Calculated properties

When a surface O atom (bonded to Si, and to Sb of the adsorbate; 0.4 Å below the adsorbate-free surface's top heavy atom) beside the adsorbed product of the step O-H* + Sb(NMe2)3 → O-Sb(NMe2)2* + HNMe2 on (101)-oriented α-cristobalite SiO2 with a single-silanol surface concentration of 4.9 × 10¹⁴ cm⁻² (coverage 0.61 × 10¹⁴ cm⁻²) is calculated with r2SCAN ΔSCF on r2SCAN+rVV10 geometries (remark: its lab check passed, but had no case like this; the product may have lower forms), the initial-state part of the O 1s shift (relative to the substrate's own line) is -0.34 eV.